Computed values

According to optB88-vdW//rev-vdW-DF2, the reaction Mo(PhEt)* → Mo(cyclo[C(CHCH3)CHCHCHCHCH])* + H* on Mo(321) (PhEt: ethylbenzene) (remark: this method puts whole depositions too far uphill) has a ΔE of reaction with adsorbates at infinite separation of -0.69 eV.
According to optB88-vdW//r2SCAN+rVV10, the reaction [C2H3O2]* + MoO2Cl2 → Cl* + [C2H3O2]MoO2Cl* at a full inhibitor layer of acetic acid (bound by AcOH → C2H3O2* + ½ H2; 7.6 per nm²) on clean ruthenium (0001) surface (slab cell with a surface area of 1.57 nm²) (remark: not checked against measurements) has a reaction energy before product desorption, relative to the separated reactants of 0.35 eV.